Simulation summary

C8H18I4Si2 [P-1, #2] was studied in r²SCAN+rVV10, where its electron effective mass equals 0.71 m₀.
Within r²SCAN, MnMg2CaH8 [P-3m1, #164] is found to have a formation energy from the elements of -0.33 eV per atom.
PrCr2Al20 [Fd-3m] was studied in r²SCAN, where its volume-normalised absorption cross-section of a small spherical particle in water over 400–700 nm equals 10 μm²/μm³ and its volume-normalised absorption cross-section of a small spherical particle in water over 700–1350 nm equals 2.3 μm²/μm³.
Ti8C4O3 [C2/m, #12] was studied in r²SCAN, where its density of states at the Fermi energy equals 0.42 per eV per atom.
Within r²SCAN+rVV10, AgHg2BSe4 [I-4] is found to have a hydrostatic pressure coefficient of the energy gap of 34.9 meV/GPa, a calculated volumetric deformation potential of the energy gap of -2.24 eV, a calculated direct band gap deformation potential ∂Eg,dir/∂ln V of -2.24 eV and a B of 64.4 GPa.
Within r²SCAN, Zn4Au2Mg [R-3m, #166] is found to have a real part ε1 of the complex permittivity for 633 nm light of -14 and an ε″(633 nm) of 10.
Li3Cu4F12 [Im-3] was studied in r²SCAN, where its imaginary part of the interband dielectric function at 3 eV equals 0.34 and its imaginary part of the interband dielectric function at 5 eV equals 0.65.
Hf3YF15 [P-1, #2] was studied in r²SCAN, where its E_hull equals 0.0 meV atom⁻¹, its E_coh equals 6.08 eV per atom, its density equals 6.10 g/cm^3 and its SOC-corrected formation energy equals -4.160 eV per atom.